According to B2GP-PLYP-D3(BJ)//ωB97X-D3(BJ), gaseous ScCl2(OiPr) (name: dichloro(isopropoxo)scandium) (remark: not checked against measurements) has a vertical ionization energy of 10.68 eV, an IP_ad of 9.81 eV, an electron affinity at the fixed neutral geometry of 0.89 eV, an adiabatic electron affinity (AEA) of 1.12 eV and a vertical detachment energy of the anion of 1.36 eV.

According to r2SCAN+rVV10, an antiparallel bilayer of H-WTe2 on H-MoTe2 sliding from AbA BaB to AbA CbC stacking (sites lettered from the bottom, anions in capitals, strained to a common lattice) (remark: not checked against measurements) has an in-plane lattice parameter a of 3.538 Å, a biaxial strain of the H-MoTe2 layer of 0.06 %, a biaxial strain of the H-WTe2 layer of -0.06 %, a shift in the vacuum electrostatic potential step, Δ(V$_{above}$ − V$_{below}$) of -2.2 mV, a switchable 2D sheet polarization (half the size of the change in dipole per area normal to the plane) of 0.010 pC/m and a binding energy between AbA BaB-stacked layers of 22.33 meV/Å².

At the PBE0-D3(BJ) level, gaseous SiF2 shows a molecular dipole moment of 1.12 D, a highest occupied molecular orbital (HOMO) level of -8.38 eV, a calculated ΔE$_{HOMO}$-LUMO of 6.16 eV, a ZPE of 12.2 kJ mol⁻¹ and a molar entropy in the standard state at 298 K of 257 J/(mol K).

At the r2SCAN+rVV10//rev-vdW-DF2 level, N(ads) on Al$_{3}$Sc(111), Al/Sc-terminated (remark: the same calculation in rev-vdW-DF2 missed its lab check) shows a formation energy (reference species: NH$_{3}$(g), H$_{2}$(g)) of -0.25 eV.